DFT results

When the reaction cyclo[C(C)CCHCHCHCH]* → cyclo[C(C)CCCHCHCH]* + H* on Ru(10-15) is calculated with r²SCAN+rVV10//rev-vdW-DF2 (remark: the same calculation in rev-vdW-DF2 missed its lab check), the transition-state energy relative to the adsorbed reactant is 1.23 eV.
When CH2CHCHCH2* dissociation to CH2CHCHCH* + H* at the (110) surface of molybdenum is calculated with r²SCAN+rVV10//rev-vdW-DF2 (remark: the same calculation in rev-vdW-DF2 missed its lab check), the transition-state energy relative to the adsorbed reactant is 0.67 eV and the transition-state level on the energy profile, with the gas-phase reactant as zero is -2.60 eV.